Simulation summary

| formula | symmetry | theory | result |
|---|---|---|---|
| VXe15N16H16O48F32 | Cm | r2SCAN meta-GGA | cell volume per atom 15.4 Å3/atom |
| Y7HgMn8Te8O48 | P1 | r²SCAN+U | shear modulus G 63 GPa; Young's modulus 165 GPa |
| CaLaCoNbO6 | Pc | HSE06 hybrid DFT | calculated E_g^dir 3.90 eV |
| Ag8Hg4Sn3TcSe16 | Cm | r²SCAN+rVV10 | cell volume per atom 27.2 Å3/atom |
| ScAuGe (11-23) surface | P6_3mc | r2SCAN meta-GGA | surface energy 1.35 J/m2 |
| ScB4 | P4/mbm | r2SCAN meta-GGA | incompressibility 183 GPa |
| Cu2C3S3 | P-1 | r²SCAN+rVV10 | calculated band gap 0.00 eV |
| LaOS (100) surface | Cmce | r2SCAN meta-GGA | surface energy 0.67 J/m2 |